When tetragonal Hg₄PbSe₂Te₃ in #119 is calculated with DFT-PBEsol, the cell volume per atom is 34 A^3/atom.